Computed values

crystal, space group, method, remark, heat of formation [eV per atom]
HfVSe₄, #10, PBEsol, doubtful: it includes the strain energy of another functional's geometry, -0.99
GaIn₃As₂PSb, #6, PET-OMat-S (machine-learned potential), -, -0.16
MgGa₂Ge, #123, OFR2, doubtful: it relaxed to a cell whose proportions differ from the given one's by over 8%, 0.03
BaZn₂, #191, r²SCAN+SOC, -, -0.20
V6CN5, Amm2, PBEsol, -, -1.02
Sc4Hf2AlInC2, I4/mmm, SCAN+rVV10, -, -0.72
Ti₂Te, #194, PBEsol, -, -0.34
ZrPtNi₄, #216, MACE-MPA-0 (machine-learned potential), -, -0.50